DFT results

hydroxylated (101) face of α-cristobalite SiO2 with 4.9 OH nm⁻² present as single silanols, band of the Zn-C stretch of CH2 bonded to C and Zn (one mode per cell) at the reacting site after the step O-SiMe3* + ZnEt2 → O-ZnEt* + SiMe3Et (earlier: SiMe3(NMe2) binds at O-H and loses NMe2 as HNMe2), 1.6 nm² cell by GGA-PBEsol (remark: not checked against measurements; the product may have lower forms; less sure, as it couples to atoms that were held; rough, from few k-points) => in-plane infrared intensity I_x + I_y per cell 0.1 km/mol